DFT results

1. Y9AgPd5Cu3 (No. 8), far pair: PBEsol (remark: doubtful: the reference from which the result counts may be unsound) interaction energy of the pair (negative for attraction) 0.030 eV
2. K8CaSe9 (No. 8), far pair: PBEsol (remark: doubtful) interaction energy of the pair (negative for attraction) 0.105 eV
3. Ti4Si2CdSb5 (No. 38), middle pair: HSE03+SOC (remark: doubtful: it includes the strain energy of another functional's geometry) interaction energy of the pair (negative for attraction) 0.236 eV
4. Ba4CuPt7 (No. 35), close pair: PET-OMAD-S (machine-learned potential) interaction energy of the pair (negative for attraction) 0.116 eV
5. Ti8PbO9 (R3m), far pair: r²SCAN+SOC (remark: doubtful: it includes the strain energy of another functional's geometry) interaction energy of the pair (negative for attraction) -0.396 eV
6. AuSi7C8 (Cm), far pair: r2SCAN interaction energy of the pair (negative for attraction) -1.658 eV
7. Ag5SnP2Se8 (P1), far pair: r2SCAN (remark: doubtful: the reference from which the result counts may be unsound) interaction energy of the pair (negative for attraction) -0.572 eV
8. HfZr9Ga6O2 (C2/m), middle pair: r²SCAN+SOC (remark: doubtful: it includes the strain energy of another functional's geometry) interaction energy of the pair (negative for attraction) 0.006 eV
9. Ta12MoW5 (No. 8), middle pair: HSE03 (remark: doubtful: it includes the strain energy of another functional's geometry) interaction energy of the pair (negative for attraction) -0.006 eV
10. Mg2Al4Ti2SO11 (No. 1), close pair: SevenNet-l3i5 (machine-learned potential) (remark: doubtful: the cells may differ in a second way, such as a distortion that only some of them made, so their differences needn't come from the stated change) interaction energy of the pair (negative for attraction) -0.419 eV
11. V8CdIr7 (No. 107), middle pair: r²SCAN+SOC (remark: doubtful: it includes the strain energy of another functional's geometry) interaction energy of the pair (negative for attraction) 0.529 eV
12. Na6P2SbSe7 (Cm), middle pair: SevenNet-0+D3(BJ) (machine-learned potential) interaction energy of the pair (negative for attraction) 0.073 eV